[PBEsol+D3(BJ)] InAlBi2 in I-42d, on the lattice of InGaBi2: computed band-gap energy = 0.00 eV